DFT results

Within ωB97M-V/SMD//B3LYP-D4, the transition state in the aqueous cleavage of the Sc-O bond of Sc(OH)2(H2O)-OSi(OH)3 (a cluster model of a silicate of Sc) by acid hydrolysis with H3O⁺ (3 further explicit waters, etchant at 1 mol/L, hydrolysis; at this point: Sc-O breaks) is found to have a bond order (Wiberg) of the Sc–O linkage to the departing fragment of 0.06, a q_IAO(central Sc) of 1.43 e and an IAO charge q(O) of the leaving atom of -0.89 e.